First-principles data

compound  symmetry  method  remark  ΔE_mix vs. Imm2 MgCdHgTe3 and Imm2 MgCdZnTe3 [meV per atom]
monoclinic Mg2Cd2ZnHgTe6  C2, no. 5  HSE06 hybrid DFT  doubtful: it includes the strain energy of another functional's geometry  -0.611